TASK on r2SCAN geometries gives heavily antimony-doped ZnSe (F-43m, 1.4×10²¹ dopant atoms/cm³ on 6.25% of the selenium sites) (neutral dopants in a periodic supercell, undoped r2SCAN lattice parameters, without SOC) (remark: not checked against measurements; its carriers are neither clearly free nor bound; the valence band edge is ill-defined) a calculated mean energy of the minority-spin Sb p level in the gap relative to the VBM of 0.31 eV, a calculated minority-spin Sb p in-gap band minimum relative to the VBM of 0.07 eV, a calculated top of the minority-spin-channel Sb p defect band in the gap, referenced to the VBM of 0.59 eV, an occupancy of the minority-spin Sb p-like gap state of 78 % and a Sb projection of the minority-spin Sb p-like in-gap band of 40 %.